| compound | system | functional | remark | initial-state In 1s binding energy relative to the average for indium in the defect-free film [eV] | In 1s binding energy shift in the initial-state approximation, relative to the same atom without the defect [eV] |
|---|---|---|---|---|---|
| amorphous In-Ga oxide (In:Ga = 3:1) | In atom (bonded to 6 O; 3.40 Å from the defect) at an O vacancy holding one H (charge +1; as H on metal; the missing O was bonded to 4 In; nearest metals In at 2.0 Å, In at 2.2 Å, In at 2.4 Å, In at 2.6 Å and In at 3.3 Å) | DFT (r2SCAN) | not checked against measurements; a learned potential made the glass; without the cell's charged background, about 0.2 eV higher per unit of positive charge; with the core hole its sign may differ | 0.06 | 0.03 |
| indium gallium oxide (amorphous, 2 In per 1 Ga) | In atom (bonded to 6 O; 3.22 Å from the defect) at an O vacancy (charge +2; the missing O was bonded to 2 In and 1 Ga; nearest metals Ga at 2.6 Å, In at 2.6 Å, In at 2.8 Å, In at 3.2 Å and In at 3.4 Å) | DFT (r2SCAN) | not checked against measurements; a learned potential made the glass; includes a lasting rearrangement of the glass; without the cell's charged background, about 0.2 eV higher per unit of positive charge; with the core hole its sign may differ | 0.47 | 0.02 |
| amorphous InGaZnO4 quenched at 270 K/ps | In atom (with a share of the trapped electrons; neighbours O at 2.10, 2.14, 2.26, 2.29 and 2.61 Å; nearest metal Zn at 2.87 Å; 1.84 Å from the defect) at an O vacancy with one H 2.3 Å away (charge -1; as H on metal; the missing O was bonded to 2 In and 2 Zn; the metals nearest to the vacant site are Zn at 1.6 Å, In at 1.8 Å, Zn at 1.9 Å, In at 2.3 Å and Ga at 3.4 Å) | DFT (r2SCAN) | not checked against measurements; a learned potential made the glass; it may ionize in a larger cell; metals trap two of the electrons, and in HSE06 such forms are almost never as stable as charge +1; without the cell's charged background, about 0.2 eV higher per unit of positive charge; with the core hole its sign may differ | -0.09 | 0.28 |
| amorphous oxide with a metal composition of In:Ga:Zn = 2:3:1 | In atom (bonded to 5 O; to 6 O without the defect; 3.01 Å from the defect) at interstitial H (charge -1; as a hydroxyl; nearest metals Ga at 2.3 Å, Ga at 2.4 Å, In at 2.7 Å, In at 2.8 Å and In at 3.0 Å) | DFT (r2SCAN) | not checked against measurements; a learned potential made the glass; metals trap two of the electrons, and in HSE06 such forms are almost never as stable as charge +1; includes a lasting rearrangement of the glass; without the cell's charged background, about 0.2 eV higher per unit of positive charge; with the core hole its sign may differ | 0.43 | 0.69 |
| amorphous In-Ga-Zn oxide (In:Ga:Zn = 3:2:1) | In atom (bonded to 5 O; to 6 O without the defect; 2.89 Å from the defect) at interstitial H (charge -1; as a hydroxyl; nearest metals Ga at 2.5 Å, Ga at 2.6 Å, Ga at 2.6 Å, In at 2.8 Å and In at 2.8 Å) | DFT (r2SCAN) | not checked against measurements; a learned potential made the glass; it may ionize in a larger cell; metals trap two of the electrons, and in HSE06 such forms are almost never as stable as charge +1; includes a lasting rearrangement of the glass; without the cell's charged background, about 0.2 eV higher per unit of positive charge; with the core hole its sign may differ | 0.44 | 0.06 |
| indium zinc oxide (amorphous, 5 In per 1 Zn) | In atom (bonded to 5 O; 3.89 Å from the defect) at an O vacancy (charge 0; the missing O was bonded to 3 In and 1 Zn; nearest metals In at 2.1 Å, Zn at 2.1 Å, In at 2.1 Å, In at 2.4 Å and In at 3.8 Å) | DFT (r2SCAN) | not checked against measurements; a learned potential made the glass; it may ionize in a larger cell; with the core hole its sign may differ | 0.06 | 0.04 |
| amorphous oxide with a metal composition of In:Ga:Zn = 2:1:2 | In atom (bonded to 5 O; 2.25 Å from the defect) at an O vacancy (charge +2; the missing O was bonded to 3 In and 1 Zn; nearest metals Zn at 2.0 Å, In at 2.2 Å, In at 2.6 Å, Zn at 2.8 Å and In at 3.2 Å) | DFT (r2SCAN) | not checked against measurements; a learned potential made the glass; without the cell's charged background, about 0.2 eV higher per unit of positive charge; with the core hole its sign may differ | 0.13 | -0.34 |
| amorphous oxide with a metal composition of In:Ga:Zn = 1:4:1 | In atom (bonded to 5 O; to 6 O without the defect; 3.79 Å from the defect) at an O vacancy (charge +2; the missing O was bonded to 2 Ga and 2 Zn; nearest metals Ga at 2.0 Å, Zn at 2.4 Å, Ga at 2.8 Å, Zn at 2.9 Å and Zn at 3.3 Å) | DFT (r2SCAN) | not checked against measurements; a learned potential made the glass; without the cell's charged background, about 0.2 eV higher per unit of positive charge; with the core hole its sign may differ | -0.46 | -0.03 |
| In2O3 (amorphous) | In atom (bonded to 5 O; 2.48 Å from the defect) at an O vacancy holding one H (charge +1; as H on metal; the missing O was bonded to 4 In; nearest metals In at 2.1 Å, In at 2.1 Å, In at 2.4 Å, In at 2.5 Å and In at 3.5 Å) | DFT (r2SCAN) | not checked against measurements; a learned potential made the glass; without the cell's charged background, about 0.2 eV higher per unit of positive charge; with the core hole its sign may differ | 0.60 | 0.34 |
| amorphous oxide with a metal composition of In:Ga:Zn = 3:1:1 | In atom (with a share of the trapped electrons; neighbours O at 2.12, 2.16, 2.31 and 2.39 Å; nearest metal Zn at 3.13 Å; 1.86 Å from the defect) at an O vacancy (charge 0; the missing O was bonded to 4 In; nearest metals In at 1.9 Å, In at 2.3 Å, In at 2.6 Å, In at 2.6 Å and In at 2.8 Å) | DFT (r2SCAN) | not checked against measurements; a learned potential made the glass; it may ionize in a larger cell; with the core hole its sign may differ | 0.23 | 0.16 |
| amorphous oxide with a metal composition of In:Ga:Zn = 10:1:1 | In atom (bonded to 5 O; 3.89 Å from the defect) at an O vacancy (charge +2; the missing O was bonded to 2 In and 1 Zn; nearest metals Zn at 1.7 Å, In at 2.5 Å, In at 2.6 Å, In at 3.4 Å and In at 3.5 Å) | DFT (r2SCAN) | not checked against measurements; a learned potential made the glass; without the cell's charged background, about 0.2 eV higher per unit of positive charge; with the core hole its sign may differ | 0.17 | -0.07 |
| amorphous oxide with a metal composition of In:Ga:Zn = 4:1:1 | In atom (bonded to 4 O; to 5 O without the defect; 2.64 Å from the defect) at an O vacancy (charge +2; the missing O was bonded to 4 In; nearest metals In at 2.2 Å, In at 2.5 Å, In at 2.5 Å, In at 2.6 Å and In at 3.1 Å) | DFT (r2SCAN) | not checked against measurements; a learned potential made the glass; without the cell's charged background, about 0.2 eV higher per unit of positive charge; with the core hole its sign may differ | 0.68 | 0.48 |
| indium zinc oxide (amorphous, 2 In per 1 Zn) | In atom (bonded to 5 O; to 6 O without the defect; 2.77 Å from the defect) at an O vacancy holding one H (charge +1; as H on metal; the missing O was bonded to 4 In; nearest metals In at 2.1 Å, In at 2.2 Å, In at 2.4 Å, In at 2.8 Å and Zn at 3.7 Å) | DFT (r2SCAN) | not checked against measurements; a learned potential made the glass; the structure isn't a minimum in HSE06; without the cell's charged background, about 0.2 eV higher per unit of positive charge; with the core hole its sign may differ | 0.00 | -0.02 |
| indium gallium oxide (amorphous, 1 In per 1 Ga) | In atom (bonded to 5 O; 3.54 Å from the defect) at an O vacancy holding one H (charge -1; as H on metal; the missing O was bonded to 1 In and 2 Ga; nearest metals Ga at 1.7 Å, In at 2.0 Å, Ga at 3.0 Å, Ga at 3.5 Å and Ga at 3.5 Å) | DFT (r2SCAN) | not checked against measurements; a learned potential made the glass; it may ionize in a larger cell; metals trap two of the electrons, and in HSE06 such forms are almost never as stable as charge +1; includes a lasting rearrangement of the glass; without the cell's charged background, about 0.2 eV higher per unit of positive charge; with the core hole its sign may differ | -0.15 | -0.08 |